Simulation summary

AlZr (P4/mmm), -1.6% strain applied along the [001] axis by vdW-DF-C09 => DOS near E<sub>F</sub> (about ±0.2 eV) 0.750 states/eV per atom, mean magnitude of the group velocity on the Fermi surface 4.864 10⁵ m/s, E(ε) − E(0) 1.540 meV atom⁻¹, uniaxial tensile stress (negative in compression) -1.758 GPa
AlSb (Cmcm) by r²SCAN+D3(BJ) => DOS near E<sub>F</sub> (about ±0.2 eV) 0.362 states/eV per atom
AgPt (Pm-3m) by PBEsol (remark: doubtful) => DOS near E<sub>F</sub> (about ±0.2 eV) 0.884 states/eV per atom
SSeTi, 2D form, uniaxially strained in-plane by +2.4%, normal to a shortest lattice vector by LDA (VWN) => DOS near E<sub>F</sub> (about ±0.2 eV) 0.256 states/eV per atom
ordered Hf<sub>0.5</sub>Ti<sub>0.5</sub>C (P4/mmm) by PBEsol => DOS near E<sub>F</sub> (about ±0.2 eV) 0.148 states/eV per atom, Voigt–Reuss–Hill shear modulus 186.4 GPa, E<sub>Hill</sub> 449.6 GPa, C11 495.0 GPa, C12 159.2 GPa, C13 108.2 GPa
O<sub>4</sub>RuW (Cmmm), at 8 gigapascals by PBEsol => DOS near E<sub>F</sub> (about ±0.2 eV) 0.447 states/eV per atom
HfN<sub>2</sub>W (P-6m2), at 7.5 gigapascals by LAK => DOS near E<sub>F</sub> (about ±0.2 eV) 0.155 states/eV per atom
Cu<sub>2</sub>NiZn (P4/mmm), +3% uniaxial deformation along [001], cell otherwise fixed by r2SCAN => DOS near E<sub>F</sub> (about ±0.2 eV) 0.283 states/eV per atom, E(ε) − E(0) 6.934 meV atom⁻¹, uniaxial tensile stress (negative in compression) 6.212 GPa
SbSn (P-6m2), using the PbSb cell parameters by PBE => DOS near E<sub>F</sub> (about ±0.2 eV) 0.606 states/eV per atom
AlBiPd<sub>6</sub> (P4/mmm), -1.5% strain applied along the [001] axis by r2SCAN (remark: doubtful) => DOS near E<sub>F</sub> (about ±0.2 eV) 0.273 states/eV per atom
FeNbO<sub>6</sub>Pb<sub>2</sub> (P4/mmm) by PBEsol (remark: not the ground state) => DOS near E<sub>F</sub> (about ±0.2 eV) 0.249 states/eV per atom, DOS spin polarization near E<sub>F</sub> -46.68 %, largest on-site spin moment 3.493 μ_B [lab value: PbFe0.5Nb0.5O3 (alloy, rhombohedral perovskite, R3): ordered moment 2.55 μB (polycrystal, for Fe, 4.2 K, neutron diffraction)]
CaPd<sub>5</sub> (P6/mmm) by r²SCAN+rVV10 => DOS near E<sub>F</sub> (about ±0.2 eV) 0.836 states/eV per atom, Voigt–Reuss–Hill shear modulus 57.57 GPa, E<sub>Hill</sub> 151.3 GPa, C11 200.5 GPa, C12 94.25 GPa, C13 96.03 GPa
FeO<sub>6</sub>Sn<sub>2</sub>Ta (P4/mmm) by WC (remark: not the ground state) => DOS near E<sub>F</sub> (about ±0.2 eV) 0.307 states/eV per atom, DOS spin polarization near E<sub>F</sub> -47.00 %, largest on-site spin moment 3.309 μ_B
CoNiPdPt (P4mm) by SCAN => DOS near E<sub>F</sub> (about ±0.2 eV) 0.976 states/eV per atom, mean magnitude of the group velocity on the Fermi surface 3.688 10⁵ m/s, DOS spin polarization near E<sub>F</sub> -70.25 %, largest on-site spin moment 2.189 μ_B
CoRu<sub>3</sub> (Imm2) by SCAN => DOS near E<sub>F</sub> (about ±0.2 eV) 0.894 states/eV per atom, mean magnitude of the group velocity on the Fermi surface 4.338 10⁵ m/s, DOS spin polarization near E<sub>F</sub> -1.86 %, largest on-site spin moment 1.375 μ_B
MoS<sub>4</sub>V (P-6m2) by rev-vdW-DF2 => DOS near E<sub>F</sub> (about ±0.2 eV) 0.344 states/eV per atom, DOS spin polarization near E<sub>F</sub> -32.87 %, largest on-site spin moment 0.648 μ_B